Computed values

We ran HSE06 on ZnCu2Ba2O2S2 (I4/mmm) and found that its energy of formation is -1.57 eV/atom.
When NiPtFeMn (P4mm) is calculated with PBEsol (remark: not the ground state), the density of states within about 0.2 eV of the Fermi level is 1.262 states/eV per atom, the mean Fermi velocity is 2.213 10⁵ m/s, the spin polarisation near the Fermi level is -69.76 % and the largest spin moment on one atom is 3.466 μB.
We ran SCAN on CuNiRu (Imm2) (at 5 GPa) and found that its density of states within about 0.2 eV of the Fermi level is 1.308 states/eV per atom and its mean Fermi velocity is 2.254 10⁵ m/s.
When ZrNbO4 (R-3m) (+1% uniaxial strain along [0001]) is calculated with PBEsol, the volume is 10.5 Å³/atom.
When CoCu3 (Immm) is calculated with MACE-MPA-0 (machine-learned potential), the energy of formation is 0.18 eV/atom.
When Ga2PdSc2 (P4/mbm) is calculated with SevenNet-l3i5 (machine-learned potential), the volume is 18.4 Å³/atom.
We ran PBEsol on La2Cs2OSe3 (P3m1) and found that its energy of formation is -1.92 eV/atom.
When AlGa4Fe (I4/mcm) (ε_[110] = +2%, uniaxial) is calculated with PBEsol, the volume is 15.4 Å³/atom.
We ran HISS on ZnSc2GdN (P4/mmm) and found that its density of states within about 0.2 eV of the Fermi level is 0.348 states/eV per atom, its spin polarisation near the Fermi level is -24.19 %, its shear modulus (Hill average) is 75.79 GPa, its Young's modulus (Hill average) is 182.8 GPa, its elastic constant C11 is 186.8 GPa and its elastic constant C12 is 86.25 GPa.
We ran r2SCAN on Ga2In2SeTe3 (R3m) (biaxially strained by -1.2% in the (0001) plane) (remark: doubtful) and found that its density of states within about 0.2 eV of the Fermi level is 0.331 states/eV per atom and its energy relative to the unstrained cell is 2.100 meV/atom.
We ran TASK on Ga2Se2S (Cm) (on the lattice of Sb2Se2S) (remark: doubtful: a control may not isolate what it is meant to, or may not be quite as described) and found that its mean electron mass is 0.17 m_e.
When CaS2C2O6F6 (R-3) (biaxially strained by +2.4% in the (0001) plane) is calculated with GW (G0W0 from HSE06), the calculated smallest direct gap is 10.69 eV.